Simulation summary

compound  space group  system  theory  remark  result
amorphous HfO2 between Pt(111) electrodes  -  Hf atom (bonded to 6 O at 2.04 to 2.32 Å and 1 Pt at 3.44 Å; 3.3 Å into the amorphous HfO2 from the electrode's outer plane) in a stack  r2SCAN ΔSCF  atoms' shifts narrowly missed their lab check; one small model of the interface; the stack has a lower, rebuilt form; the shift's zero is unsure by a few tenths of an eV; the frozen core made Hf's shifts 21% too large in test molecules  core-level Hf 4f binding-energy shift (relative to the mean line 3 to 5.5 Å from the metal in the amorphous HfO2) 0.07 eV
Au_6 on O-terminated TiN(111), O filling every site of the next N layer  -  lowest form found, unreacted with the surface  r2SCAN+rVV10  this method missed its lab check; a larger cell may hold a lower, longer shape; an idealized termination  energy per atom relative to the bulk metal 1.44 eV; binding energy per atom against free atoms (positive if bound) 2.38 eV
fourth transition state in the aqueous cleavage of the Si-N bond of Si(NH2)(OH)2-NH2 (a cluster model of silicon nitride) by acid hydrolysis with H3O⁺  -  3 further explicit waters, etchant at 1 mol/L, associative path; at this point: Si-N breaks  ωB97M-V/SMD//B3LYP-D4  -  Si-N Wiberg bond order (bond to the leaving group) 0.10; intrinsic atomic orbital charge on the central Si 1.92 e; intrinsic atomic orbital charge on the leaving N -0.84 e
InGaZnO4  P2/m  Sn on In's site next to a vacancy of Zn, Ga and Zn ordered in rows, charge 0, spin 1/2, on the In site with 6 O at a mean 2.19 Å, about C1 symmetry, nucleus: O with 1 Ga at 1.89 Å and 1 Zn at 1.99 Å, with the most spin  HSE06  this charge is never the stable one  principal ¹⁷O hyperfine value (smallest in size) 81.0 MHz; principal ¹⁷O hyperfine value (middle in size) 82.2 MHz; principal ¹⁷O hyperfine value (largest in size) -303 MHz; core-polarization part of the isotropic ¹⁷O hyperfine coupling 110 MHz
diffusion of the Sc vacancy along the Σ3 (112)[1-10] symmetric tilt grain boundary in L12 Al3Sc  -  -  RPBE  not checked against measurements  migration barrier (along [1-10]) 1.28 eV; migration barrier (along [11-1]) 2.46 eV; migration barrier in the easiest direction minus the bulk's -1.95 eV; migration barrier in the easiest direction minus the bulk's, plus the segregation energy -2.24 eV
the aqueous equilibrium [GaF4(H2O)2]⁻ + F⁻ ⇌ [GaF5]²⁻ + 2 H2O  -  -  PBE0-D3(BJ)/SMD//B3LYP-D4 with no outer waters  the same calculation in ωB97M-V/SMD missed its lab check; the method's mean absolute error on like measurements is 8.8 log units  log10 of the binding constant at 25 °C 13.3
boron-doped Si3Ge (P-4m2) containing 1.9×10²⁰ cm⁻³ of substitutional B_Ge (1.56% of that sublattice)  -  ordered alloy, periodic array of neutral dopants, at the undoped r2SCAN lattice, no spin-orbit coupling  TASK on r2SCAN geometries  not checked against measurements  energy of the conduction valley at 0.33 of the way from Γ to Z relative to the band edge (undoped host) 0.254 eV; change on doping in the energy of the conduction valley at 0.33 of the way from Γ to Z relative to the band edge -0.007 eV
free-standing wz-AlN(10-10) (bulk space group P6_3mc, thickness of 8 cation layers)  -  bare  one-shot HSE06 on r2SCAN+rVV10 orbitals and geometries  this method missed its lab check; the k-mesh can miss a band edge  ionisation energy (from the bulk band edge, mean of both faces) 6.81 eV
amorphous HfO2 film surface with an areal OH density of 6.7/nm²  -  reaction C3H7Cl2Si* + H2O → C3H8Cl2OSi + H* at a full inhibitor layer of trichloro(propyl)silane (bound by Si(nPr)Cl3 + H* → SiC3H7Cl2* + HCl; 2.5 per nm²), 1.19 nm² cell  r2SCAN+rVV10  this method missed its lab check on layers' densities and losses; one patch of a glass that a learned potential made; other bonds change too  reaction energy (from the separated reactants to the adsorbed products) 0.49 eV; reaction energy (from the separated reactants to the separated products) 0.94 eV; desorption energy of the gaseous product 0.45 eV
W(110) (clean surface)  -  C atom (in C8H22MoN4; bonded to 2 H and N, and to W of the surface) of reacted Mo(NMe2)4 (split into C8H22MoN4 (on W) and 2 × H (on W)), coverage 0.88 per nm²  RPBE ΔSCF on r2SCAN+rVV10 geometries  not checked against measurements; other products may be lower  core-level C 1s binding-energy shift (relative to C bonded to 3 H and N in gaseous Mo(NMe2)4, after adding the adsorbate-free surface's work function) -2.02 eV
dissociative electron attachment to gas-phase ReI4 yielding ReI3⁻ + I  -  -  PBE0-D3(BJ)//ωB97X-D3(BJ)  not checked against measurements  thermochemical threshold energy at 0 K -0.56 eV
amorphous SiO2 with 4.1 OH per nm²  -  band of the Si-O stretch of OH bonded to Si (mixed with the bend of OH bonded to Si; motion of the slab's own bonds; the higher in wavenumber of 2 such; one mode per cell) at the reacting site after the step O-H* + SiH3(NiPr2) → O-SiH3* + HNiPr2, 1.5 nm² cell  r2SCAN+rVV10  one small patch, and a learned potential made the glass; the product may have lower forms  mean length of the stretching bonds 1.592 Å; Cartesian force constant between the bond's two atoms (along the bond) 32.6 eV/Å²; share of the named motion in the band 37 %